Calculated properties

When the (001) surface of rutile GeO2 (space group P42/mnm) (7.3 Å film) is calculated with DFT-PBE, the ionization energy is 7.07 eV.
When a substitutional Te impurity at the Se site (Te$_\text{Se}$) (next to 1 Hg and 3 Mg) in magnesium mercury selenide MgHgSe$_2$ (space group #160) (substitution level 1/14) is calculated with DFT (LDA), the computed gap between filled and empty levels is 0.065 eV.